First-principles data

Compound & Symmetry & Method & Average distance from the Ta site to its 5 nearest neighbors [Å] \\
\hline
monoclinic TaS & Cm & r2SCAN & 2.499 \\
PbTa2O6 & C2/m & PBEsol & 1.977 \\